Calculated properties

* OH-terminated amorphous SiO2 (4.1 OH nm⁻²), reaction [C2H2N3]* + HfCp(NMe2)3 → NMe2* + [C2H2N3]Hf(C5H5)(NMe2)2 (HfCp(NMe2)3 = (cyclopentadienyl)tris(dimethylamido)hafnium) at a full inhibitor layer of 1,2,4-triazole (bound by triazole + OH* → C2H2N3* + H2O; 3.4 per nm²), in-plane cell area 1.45 nm², pressure of the gas 10 Pa: transition-state theory on ωB97M-V//r2SCAN+rVV10 (remark: not checked against measurements; a higher saddle may lie on the way; an unconfirmed saddle; one patch of a glass that a learned potential made; the slab has a lower form; with estimated vibrations) Arrhenius activation energy E_a with the adsorbed state as initial state, T = 250 °C 0.30 eV, common logarithm of the forward reaction rate coefficient (per second, from the adsorbed state) at 250 °C 8.3, lg of the reactive collision probability at the surface at 250 °C -1.9
* amorphous Si3N4 surface with 4.3 NH2 nm⁻² and 4.3 NH nm⁻², reaction N-H* + MoCl5 → N-MoCl4* + HCl at a full inhibitor layer of methanesulfonic acid (bound by MeSO3H + NH2* → CH3SO3* + NH3; 3.4 per nm²), less one molecule per cell,, in-plane cell area 1.16 nm², pressure of the gas 10 Pa: transition-state theory on r2SCAN+rVV10 (remark: not checked against measurements; its edge-sharing tetrahedra may be unusually reactive; one patch of a glass that a learned potential made; the slab has a lower form; with estimated vibrations) Arrhenius activation energy E_a with the adsorbed state as initial state, T = 400 °C 0.73 eV, log10 of the pre-exponential factor for the reaction from the adsorbed state in s⁻¹ at 400 °C 13.2, common logarithm of the forward reaction rate coefficient (per second, from the adsorbed state) at 400 °C 7.7, common logarithm of the rate coefficient for the reverse process (per second) at 400 °C 10.0, Arrhenius activation energy for desorption of the gaseous product at 400 °C 1.02 eV, lg(A/s⁻¹), desorption of the gaseous product, T = 400 °C 16.0
* bare Ru(0001), reaction Ru(acac)2(CO)2 → Ru(acac)2(CO)* + CO* (Ru(acac)2(CO)2 = bis(acetylacetonato)dicarbonylruthenium) at a full inhibitor layer of aniline (bound by aniline → C6H6N* + ½ H2; 1.9 per nm²), 1.57 nm² cell, gas at 10 Pa: transition-state theory on rev-vdW-DF2//r2SCAN+rVV10 (remark: not checked against measurements; with estimated vibrations) Arrhenius activation energy E_a with the adsorbed state as initial state, T = 250 °C 0.22 eV, common logarithm of the forward reaction rate coefficient (per second, from the adsorbed state) at 250 °C 10.9, common logarithm of the rate coefficient for the reverse process (per second) at 250 °C 10.0, log10 of the forward rate per site in s⁻¹ at 250 °C, ignoring the reverse reaction 4.1
* amorphous Al2O3 with 7.2 OH per nm², reaction OH* + PhPO3H2 → C6H6O3P* + H2O (PhPO3H2 = phenylphosphonic acid), 1.11 nm² cell, gas at 10 Pa: transition-state theory on r2SCAN+rVV10 (remark: this method missed its lab check on sticking probabilities; includes a surface proton's move; one patch of a glass that a learned potential made; the slab has a lower form; with estimated vibrations) Arrhenius activation energy E_a with the adsorbed state as initial state, T = 250 °C 0.57 eV, log10 of the pre-exponential factor for the reaction from the adsorbed state in s⁻¹ at 250 °C 14.3, common logarithm of the forward reaction rate coefficient (per second, from the adsorbed state) at 250 °C 8.8
* clean W(110) surface, reaction Hf(MeCp)2Me(OMe) → C14H19HfO* + H* (by C-H scission; Hf(MeCp)2Me(OMe) = methoxo(methyl)bis(methylcyclopentadienyl)hafnium) at a full inhibitor layer of aniline (bound by aniline → C6H6N* + ½ H2; 2.0 per nm²), in-plane cell area 1.48 nm², pressure of the gas 10 Pa: transition-state theory on r2SCAN+rVV10 (remark: not checked against measurements; with estimated vibrations) Arrhenius activation energy E_a with the adsorbed state as initial state, T = 250 °C 0.53 eV, log10 of the pre-exponential factor for the reaction from the adsorbed state in s⁻¹ at 250 °C 10.7, common logarithm of the forward reaction rate coefficient (per second, from the adsorbed state) at 250 °C 5.6, common logarithm of the rate coefficient for the reverse process (per second) at 250 °C 4.8, lg of the reactive collision probability at the surface at 250 °C -3.4